DFT-PBE predicts that Zn2SnGeO6 in R3 (remark: doubtful) has a directional harmonic mean hole mass ⟨1/m_h*⟩⁻¹ of 2.721 m_0.
DFT-r2SCAN predicts that TiSi2O6 in C222 (on the lattice of Si2GeO6) has a directional harmonic mean hole mass ⟨1/m_h*⟩⁻¹ of 2.013 m_0.
GFN1-xTB (tight binding) predicts that ordered Hf0.25Ti0.75O2 in Cmmm (+1% uniaxial strain along [100]) has a directional harmonic mean hole mass ⟨1/m_h*⟩⁻¹ of 0.818 m_0, an energy difference ΔE with respect to the unstrained lattice of 0.713 meV atom⁻¹ and a uniaxial normal stress (compression negative) of 2.378 GPa.
AM05 gives Tl2CO3 in C2/m (+4.5% biaxial strain in the (010) plane, other dimensions held) (remark: doubtful) a directional harmonic mean hole mass ⟨1/m_h*⟩⁻¹ of 3.485 m_0.
DFT-PBE gives Cu3TaAs2I2 in Cmm2 (+1.5% biaxial strain in the (010) plane) a directional harmonic mean hole mass ⟨1/m_h*⟩⁻¹ of 0.432 m_0.
DFT (LDA) predicts that CdScAlTe4 in I-4 has a directional harmonic mean hole mass ⟨1/m_h*⟩⁻¹ of 1.012 m_0.
DFT-PBE predicts that Ga4Al2P3As3 in Cm (+1% uniaxial strain along [010]) has a directional harmonic mean hole mass ⟨1/m_h*⟩⁻¹ of 0.207 m_0, an energy difference ΔE with respect to the unstrained lattice of 0.745 meV atom⁻¹ and a uniaxial normal stress (compression negative) of 1.142 GPa.
DFT-r2SCAN predicts that YLuSi2O7 in C2 has a directional harmonic mean hole mass ⟨1/m_h*⟩⁻¹ of 2.748 m_0.